Simulation summary

added chlorine atom in amorphous Ti37Al27C36, single-cell result, most stable binding site, local environment Ti 2.46, 2.54, 2.57, 2.75, 2.95 Å by r2SCAN (remark: a most stable site has a host atom moved to another place, and a lower one may have been missed; a learned potential made the glass) → approximate partial molar volume of chlorine (per atom) 11.1 Å^3, max. displacement u_max of the host atoms (reached by Al) 4.30 Å